Simulation summary

With r2SCAN+D3(BJ)+SOC, we obtain for Ag2 Al1 Ga1 S2 Te2 (space group #1) a formation energy per atom of -0.55 eV atom⁻¹.
With DFT-LDA, we obtain for Ba3 Mg1 O1 (space group #221) a formation energy per atom of -1.15 eV atom⁻¹.
With DFT (PBEsol), we obtain for N1 Sc2 Sn2 Y2 (space group #139) a formation energy per atom of -1.21 eV atom⁻¹.
With PET-OMat-S (machine-learned potential), we obtain for Ga4Te3Se3 (space group P1) a formation energy per atom of -0.45 eV atom⁻¹.
Calculations on C2 Ga1 Mo3 (space group #194) with PET-OMAD-S (machine-learned potential) yield a formation energy per atom of -0.12 eV atom⁻¹.
Calculations on Al2 Y1 Zn2 (space group #139) with WC yield a formation energy per atom of -0.43 eV atom⁻¹.
With SevenNet-l3i5 (machine-learned potential), we obtain for As1 Ga3 In1 N3 (space group #8) a formation energy per atom of -0.03 eV atom⁻¹.
With RPA@r2SCAN, we obtain for Co1 Cu1 Hf1 Si2 (space group #119) a formation energy per atom of -0.44 eV atom⁻¹.
With PBEsol+D3(BJ), we obtain for Li1 Rb1 S2 Zn1 (space group #15) (remark: doubtful: it includes the strain energy of another functional's geometry) a formation energy per atom of -1.27 eV atom⁻¹.
Calculations on H1 Rh1 Se2 (space group #31) with DFT (PBEsol) (remark: doubtful: it includes the strain energy of another functional's geometry) yield a formation energy per atom of -0.22 eV atom⁻¹.
With r2SCAN+D4, we obtain for LiSrTlCl6 (space group P312) a formation energy per atom of -1.78 eV atom⁻¹.
Calculations on Al2 As3 In1 (space group #31) with r2SCAN meta-GGA yield a formation energy per atom of -0.54 eV atom⁻¹.
Calculations on MnRh2Al3 (space group P4/mmm) with PET-OMat-S (machine-learned potential) yield a formation energy per atom of -0.80 eV atom⁻¹.
With HSE06 hybrid DFT, we obtain for As2 Bi4 S1 Se3 (space group #8) (remark: doubtful: it includes the strain energy of another functional's geometry) a formation energy per atom of -0.24 eV atom⁻¹.
With vdW-DF2, we obtain for Y3GaN (space group Pm-3m) a formation energy per atom of -0.99 eV atom⁻¹.
With MACE-MPA-0 (machine-learned potential), we obtain for C2 La1 N1 Y2 (space group #164) a formation energy per atom of -0.44 eV atom⁻¹.